Calculated properties

PBE+D3(BJ) run on Ti2N2ClBr (Pmm2), sheet, 2 layers (remark: doubtful: the gap is so narrow that the bands may be inverted) finished: mean electron effective mass = 0.22 electron masses
RPBE run on Ga2SeS, sheet finished: mean electron effective mass = 0.20 electron masses
PBEsol+D3(BJ) run on NaLiGeTeO₆ (No. 146) finished: mean electron effective mass = 0.48 electron masses
DFT (PBEsol) run on TiSiO4 (Pmn21) finished: mean electron effective mass = 1.12 electron masses
DFT-LDA run on CuAgAl₂S₄ (No. 82) finished: mean electron effective mass = 0.19 electron masses
DFT (r2SCAN) run on CsTlClI (No. 99) finished: mean electron effective mass = 0.39 electron masses
DFT (PBEsol) run on In4AlP5 (R3m) finished: mean electron effective mass = 0.08 electron masses
r2SCAN+rVV10 run on LaSiGeNbO₈ (No. 119) (remark: doubtful) finished: mean electron effective mass = 6.12 electron masses